Computed values

r2SCAN+rVV10 predicts that an N atom (in C6H6N; bonded to H and C, and to Si of the surface) of the adsorbed product of the step OH* + aniline → NHPh* + H2O on low-cristobalite SiO₂ (101) facet terminated by single silanols at 4.9/nm² (coverage 0.61 × 10¹⁴ cm⁻²) (remark: the product may have lower forms) has a N-H bond distance of 1.01 angstrom, a N-C bond distance of 1.39 angstrom, an adsorbate–surface N–Si bond length of 1.71 angstrom and a height along the surface normal, measured from the adsorbate-free slab's topmost heavy atom of 0.1 angstrom.
r2SCAN+rVV10 predicts that a surface N atom (bonded to H and Si, and to Hf of the adsorbate; accepting an H bond from N; 0.1 Å above the adsorbate-free surface's top heavy atom) beside the adsorbed product of the step N-Hf(NMe2)3* + N2H4 → N-Hf(NMe2)2(NHNH2)* + HNMe2 (earlier: Hf(NMe2)4 binds at N-H and loses NMe2 as HNMe2) on β-Si3N4(0001) with 6.0 NH2 and 6.0 NH per nm² (coverage 0.67 per nm²) (remark: the product may have lower forms) has a N-H bond distance of 1.01 angstrom, a N-Si bond distance of 1.70 angstrom, an interatomic distance of the N-Hf bond (substrate to adsorbate) of 2.11 angstrom and a H···A hydrogen-bond length (accepted from N) of 2.30 angstrom.